Calculated properties

| compound | system | theory | remark | reaction energy [eV] | best-site reaction energy to the product, among the sites sampled [eV] |
|---|---|---|---|---|---|
| bare Si(001)-(2×1) surface, biaxial strain −1.5% | reaction C (second layer) + Si (top layer) → C (top layer) + Si (second layer) (direct exchange between the top two layers; the two bonded atoms swap places directly, with no adatom or vacancy to help), 2.29 nm² cell | rev-vdW-DF2//r2SCAN+rVV10 | not checked against measurements; a bare dimer is flat rather than buckled in some state | -0.16 | -0.34 |